{"formula": "Ge₃Si₇", "sg": "#160", "case": "+1.5% (0001) biaxial strain", "xc": "GGA-PBEsol", "strain-induced change in total energy [meV/atom]": 5.788, "mean biaxial stress (tension positive) [GPa]": 2.905}
{"formula": "In₅As₄Sb", "sg": "#160", "xc": "r²SCAN", "density ρ [g/cc]": 5.543, "average distance from each atom to its closest neighbor [Å]": 2.660, "unit-cell edge length a [Å]": 4.385, "c [Å]": 53.73, "mean In-site bond distance (CN = 4) [Å]": 2.687}